Computed values

Formula, Case, Method, Electron affinity χ [eV]
As2S3, "freestanding sheet, with the lattice vectors of As2Se3", PBEsol, 5.0